DFT results

hybrid DFT (HSE06) gives a (110) slab of Ti3Pt5 (P4/mmm, tetragonal) (11.7-Å-thick slab) a WF of 4.48 eV.